First-principles data

Calculations on a (100) film of TiO2 (about 12 Å thick, with Se for the outermost O) with PBE yield a computed energy band gap of 1.2 eV.